{"formula": "famatinite-type Cu3AsSe4", "case": "Ge(As) center, sublattice concentration 1/4", "xc": "PBE", "D(E) averaged from about 0.4 eV below to about 0.4 eV above EF [states/eV per atom]": 0.371}
{"formula": "Rh2CoNiAl4", "sg": "P4/mmm", "case": "neutral Al-on-Co antisite, 32-atom cell", "xc": "r2SCAN", "D(E) averaged from about 0.4 eV below to about 0.4 eV above EF [states/eV per atom]": 0.382, "degree of spin polarisation around EF [%]": 12.78, "maximum local spin moment [Bohr magnetons]": 0.996}
{"formula": "rock-salt HfC", "sg": "Fm-3m", "case": "neutral N interstitial, 32-atom cell", "xc": "PBE", "D(E) averaged from about 0.4 eV below to about 0.4 eV above EF [states/eV per atom]": 0.190}
{"formula": "L12 lanthanum tristannide", "sg": "Pm-3m", "case": "neutral La(i) center, supercell size: 32 atoms", "xc": "LDA", "D(E) averaged from about 0.4 eV below to about 0.4 eV above EF [states/eV per atom]": 0.533}
{"formula": "IrAgCuAl9", "sg": "P4mm", "case": "neutral V(Al) center (next to 8 Al and 4 Ir), supercell size: 24 atoms", "xc": "PBEsol", "D(E) averaged from about 0.4 eV below to about 0.4 eV above EF [states/eV per atom]": 0.321}
{"formula": "Ti3CN2", "sg": "P-3m1", "xc": "r2SCAN", "D(E) averaged from about 0.4 eV below to about 0.4 eV above EF [states/eV per atom]": 0.362}
{"formula": "Pd3P", "sg": "Pnma", "xc": "r2SCAN", "D(E) averaged from about 0.4 eV below to about 0.4 eV above EF [states/eV per atom]": 0.355}
{"formula": "ordered PbSi1.5Ge2.5", "sg": "I-4m2", "xc": "PBE", "D(E) averaged from about 0.4 eV below to about 0.4 eV above EF [states/eV per atom]": 0.106}
{"formula": "IrO2", "sg": "P42/mnm", "case": "neutral O vacancy, 24-atom cell", "xc": "PBE", "D(E) averaged from about 0.4 eV below to about 0.4 eV above EF [states/eV per atom]": 0.475}
{"formula": "AuSb2GaTe5", "sg": "P3m1", "case": "neutral V(Ga) center, supercell size: 36 atoms", "xc": "r2SCAN+rVV10", "D(E) averaged from about 0.4 eV below to about 0.4 eV above EF [states/eV per atom]": 0.453}
{"formula": "RhPt2", "sg": "P-3m1", "case": "Pd(Rh) center, biaxially strained by +1.5% in the (0001) plane ({111} in cubic notation), 25% replaced by palladium", "xc": "LDA", "D(E) averaged from about 0.4 eV below to about 0.4 eV above EF [states/eV per atom]": 1.555}
{"formula": "NbNi3", "sg": "Pmmn", "case": "neutral Ni vacancy (site 1 of 2), 32-atom cell", "xc": "r2SCAN", "D(E) averaged from about 0.4 eV below to about 0.4 eV above EF [states/eV per atom]": 0.616}
{"formula": "LaFe4P12", "sg": "Im-3", "case": "neutral P vacancy, 34-atom cell", "xc": "revPBE", "D(E) averaged from about 0.4 eV below to about 0.4 eV above EF [states/eV per atom]": 0.241}
{"formula": "ZrWSi", "sg": "P-62m", "xc": "PBE", "remark": "doubtful", "D(E) averaged from about 0.4 eV below to about 0.4 eV above EF [states/eV per atom]": 0.827}
{"formula": "Sn2CGe", "sg": "P3m1", "case": "Sb(Ge) center, sublattice concentration 1/9", "xc": "PW91", "D(E) averaged from about 0.4 eV below to about 0.4 eV above EF [states/eV per atom]": 0.259}
{"formula": "GaAlNAs", "sg": "Pmm2", "case": "C(N) center, with 12.5% carbon", "xc": "PBE", "D(E) averaged from about 0.4 eV below to about 0.4 eV above EF [states/eV per atom]": 0.174}
{"formula": "Ta6In5", "sg": "P63/mmc", "case": "Pb(In) center (next to 9 Ta), sublattice concentration 1/20", "xc": "PBE", "D(E) averaged from about 0.4 eV below to about 0.4 eV above EF [states/eV per atom]": 0.494}
{"formula": "hexagonal Laves phase ZrOs2", "case": "neutral Zr(Os) center (6-fold site), supercell size: 36 atoms", "xc": "PBE", "D(E) averaged from about 0.4 eV below to about 0.4 eV above EF [states/eV per atom]": 0.958}
{"formula": "In2Te2S", "sg": "Cm", "case": "Cd substituting for In (next to 1 S and 3 Te), 1 in 12", "xc": "LDA", "remark": "doubtful", "D(E) averaged from about 0.4 eV below to about 0.4 eV above EF [states/eV per atom]": 0.151}
{"formula": "SnSi4C2Ge3", "sg": "Cm", "case": "neutral Ge interstitial, 30-atom cell", "xc": "GFN1-xTB (tight binding)", "D(E) averaged from about 0.4 eV below to about 0.4 eV above EF [states/eV per atom]": 0.102}
{"formula": "Li2AgAl", "sg": "F-43m", "xc": "WC", "D(E) averaged from about 0.4 eV below to about 0.4 eV above EF [states/eV per atom]": 0.329}
{"formula": "Hf5NbC6", "sg": "P-3m1", "xc": "r2SCAN", "D(E) averaged from about 0.4 eV below to about 0.4 eV above EF [states/eV per atom]": 0.186}
{"formula": "Ti2HfCN2", "sg": "P-3m1", "case": "Zr(Ti) center, sublattice concentration 1/8", "xc": "PBEsol", "D(E) averaged from about 0.4 eV below to about 0.4 eV above EF [states/eV per atom]": 0.327}
{"formula": "Hf5Al2C3", "sg": "R-3m", "xc": "PBE", "D(E) averaged from about 0.4 eV below to about 0.4 eV above EF [states/eV per atom]": 0.293}